Computed values

Crystal, Space group, System, Functional, Remark, Result
ordered Cd0.75Zn0.25Te, "Cm, monoclinic", (001)-plane biaxial strain: -1.5%, DFT-LDA, -, directional harmonic mean hole mass ⟨1/mh*⟩⁻¹ 0.186 mₑ; E_strain 2.735 meV atom⁻¹; average of the two in-plane principal stresses (tension taken as positive) -0.926 GPa
ordered Zr0.5Ti0.5O2, "Cm, monoclinic", -0.8% [010] uniaxial strain, DFT-LDA, doubtful, directional harmonic mean hole mass ⟨1/mh*⟩⁻¹ 4.517 mₑ
TiSi2O6, C2, -2% biaxial strain in the (001) plane, GGA-PBE, -, directional harmonic mean hole mass ⟨1/mh*⟩⁻¹ 2.644 mₑ; E_strain 2.826 meV atom⁻¹; average of the two in-plane principal stresses (tension taken as positive) -1.300 GPa
ordered Mg0.25Zn0.75O, "P3m1, trigonal", at p = 9 GPa, GGA-PBEsol, -, directional harmonic mean hole mass ⟨1/mh*⟩⁻¹ 0.730 mₑ
CO2, P3221, -, GGA-PBEsol, doubtful, directional harmonic mean hole mass ⟨1/mh*⟩⁻¹ 1.721 mₑ
HfZrGe2O8, "I-4m2, tetragonal", -, SCAN, -, directional harmonic mean hole mass ⟨1/mh*⟩⁻¹ 2.347 mₑ
Hf3ZrO8, Pmm2, -, GGA-PBEsol, doubtful, directional harmonic mean hole mass ⟨1/mh*⟩⁻¹ 1.328 mₑ
CsLiTa2O6, "Amm2, orthorhombic", -, GGA-PBE, -, directional harmonic mean hole mass ⟨1/mh*⟩⁻¹ 1.691 mₑ
ZnLaYO4, "I4mm, tetragonal", -, DFT-LDA, -, directional harmonic mean hole mass ⟨1/mh*⟩⁻¹ 0.686 mₑ
BeHg3Zn2Se6, Cm, -, r²SCAN, -, directional harmonic mean hole mass ⟨1/mh*⟩⁻¹ 0.136 mₑ
GaS (gallium(II) sulfide), "P-6m2, hexagonal", in the GaSe lattice, r2SCAN+D3(BJ), -, directional harmonic mean hole mass ⟨1/mh*⟩⁻¹ 0.600 mₑ
TiSiC2, "P3m1, trigonal", -, DFT-LDA, doubtful, directional harmonic mean hole mass ⟨1/mh*⟩⁻¹ 0.702 mₑ
ordered Sc0.75Al0.25N, "R-3m, rhombohedral", -1% [11-20] uniaxial strain, LAK, -, directional harmonic mean hole mass ⟨1/mh*⟩⁻¹ 0.432 mₑ
PbZrO3 (lead zirconate), "P4mm, tetragonal", -, GGA-PBEsol, -, directional harmonic mean hole mass ⟨1/mh*⟩⁻¹ 0.565 mₑ
CdHgCl2Br2, "P21/m, monoclinic", -0.8% [010] uniaxial strain, PBE+D3(BJ), doubtful, directional harmonic mean hole mass ⟨1/mh*⟩⁻¹ 1.199 mₑ
Na2PtO6, "R-3, rhombohedral", -, GGA-PBEsol, doubtful, directional harmonic mean hole mass ⟨1/mh*⟩⁻¹ 2.383 mₑ